## Mn16TeO31 (space group Cm)
r2SCAN+U results
D_calc: 5.18 g/cm³
E_hull (compound itself excluded from the hull): 118 meV per atom
electronic DOS g(EF): 0.15 per eV per atom

## Zn2PtLi5 (space group Pbam, orthorhombic)
DFT (r2SCAN) results
D_calc: 5.06 g/cm³
E_hull (compound itself excluded from the hull): 24 meV per atom
energy of cohesion: 2.38 eV/atom
electronic DOS g(EF): 0.32 per eV per atom